- V2MoO6 (P-31m): r²SCAN+SOC magnetization M 0.44 μB/atom
- MgBi2O4 (C2/m), at 4.5 GPa: GAM directionally averaged hole effective mass (harmonic mean) 0.924 m_0